PBEsol ΔSCF on r²SCAN geometries gives an Al atom (bonded to 1 C at 2.17 Å, 5 Ti at 2.90 to 3.06 Å and 1 Hf at 3.33 Å; bonded to the added C; in the electrode's outer plane) at C on O's site (0.4 Å outside the electrode's outer plane) in a stack of amorphous HfO2 between Ti3AlC(001) electrodes (remark: atoms' shifts narrowly missed their lab check; one small model of the interface; includes a wider rearrangement of the stack; atoms move off their sites; the stack's own moments are left out) an Al 2p BE (vs. E$_{F}$, calibrated to one measured line) of 72.94 eV.